Task: estimate the LAK on r²SCAN geometries result for a Zn atom (bonded to 4 O; to 5 O without the defect; 2.49 Å from the defect) at an O vacancy holding two H (charge +2; as one H on metal and a hydroxyl; the missing O was bonded to 1 In, 1 Ga and 2 Zn; nearest metals Ga at 1.9 Å, Zn at 2.1 Å, Zn at 2.5 Å, In at 2.6 Å and Ga at 3.5 Å) in melt-quenched amorphous InGaZnO4 (quench rate 3 K/ps) (remark: such values missed their lab check; a learned potential made the glass; includes a lasting rearrangement of the glass).
Answer: ⁶⁷Zn quadrupolar coupling constant C_Q 26.3 MHz